Calculated properties

Compound  Space group  Method  Remark  ΔE_f [eV/atom]
CaNi2Si2N  I4/mmm  LDA  doubtful: it includes the strain energy of another functional's geometry  -0.95
WPt  Pmma  TM  doubtful: it includes the strain energy of another functional's geometry  -0.22
BaBO3  P1  PBEsol  -  -2.45
YAuSe2  R-3m  PBEsol  -  -1.06